According to HSE, the Nb_Bi defect (site 2 of 2) in GeBi4Te7 [P-3m1, No. 164] (1 in 12) has a calculated energy separation between the highest filled and lowest empty states of 0.000 eV, a net magnetic moment of the simulation cell (spin only) of 2 μB and a largest atomic spin magnetic moment of 1.705 μB.
At the r²SCAN+SOC level, the neutral V_Ir defect (site 3 of 3) in MgMo4Ir5 [P4/mmm, No. 123] (40-atom cell) shows a N(E) within ~0.4 eV of EF of 0.647 states/eV per atom.
At the GGA-PBEsol level, the neutral Ir_Pt defect in La8RuIrPt2 [P2/m, No. 10] (24-atom cell, from the pure elements) shows a defect formation enthalpy ΔHf of 0.5 eV.
According to r²SCAN, the neutral V_O defect (site 1 of 2) in CdO [Pmmn, No. 59] (24-atom cell) has an average outward breathing displacement of the defect's nearest neighbours of -0.192 Å and a maximum host-atom displacement of 0.224 Å.
According to MACE-MPA-0 (machine-learned potential), the O_N defect in TiTaN [P3m1, No. 156] (1 in 9) has a substitution energy E_sub of -1.1 eV.
According to GGA-PBEsol, the P_Mg defect in rock-salt MgSe (1 in 16) has a substitution energy E_sub of 4.3 eV.
According to LDA, the (110) surface plane of WMo2Ge4Si2 [Fmm2, No. 42] (8.0 Å film) has a work function of 4.9 eV.
At the GGA-PBEsol level, Y2FeAl2Ga4 [I4/mmm, No. 139] shows a N(E) within ~0.4 eV of EF of 0.474 states/eV per atom, a spin polarization P close to the Fermi level of -36.57 %, a largest atomic spin magnetic moment of 1.417 μB, a magnetocrystalline anisotropy K per atom (K > 0 for an easy axis) of -0.006 meV/atom, a magnetocrystalline anisotropy energy density (positive for an easy axis) of -0.053 MJ/m³ and a M_orb for the most magnetic atomic species of 0.068 μB.
According to HSE, Mg substituting for Hf (15-fold site) in Hf3AlN [Cmcm] (1 in 18) has a substitution energy E_sub of 1.8 eV.
According to LDA, the (110) surface plane of Ta5Pd [P4/mmm, No. 123] (4.6 Å film) has a N(E) within ~0.2 eV of EF of 1.242 states/eV per atom.
At the r²SCAN+D3(BJ) level, the Ta_Nb defect in HfNbTe4 [P-3m1, No. 164] (1 in 4) shows a N(E) within ~0.4 eV of EF of 0.431 states/eV per atom.
At the r²SCAN level, a neutral Ti-on-Al antisite (site 4 of 6) in TiNbW2Al12 [Pmmm] (32-atom cell) shows an average outward breathing displacement of the defect's nearest neighbours of -0.005 Å and a maximum host-atom displacement of 0.079 Å.
At the r²SCAN+SOC level, the neutral V_W defect (site 1 of 2) in TiNbW2N4 [Amm2, No. 38] (24-atom cell) shows a N(E) within ~0.4 eV of EF of 0.235 states/eV per atom.
According to PBEsol+D3, a sheet of HgHI [P1] (1 layer) (remark: doubtful: it includes the strain energy of another functional's geometry) has an E_f of -0.3 eV/atom.
According to WC, Ag7In3 [C2/m, No. 12] has a N(E) within ~0.2 eV of EF of 0.275 states/eV per atom.
At the r²SCAN level, the neutral V_Y defect (14-fold site) in Y4AuAl3 [P4/mmm, No. 123] (32-atom cell) shows a N(E) within ~0.4 eV of EF of 0.505 states/eV per atom.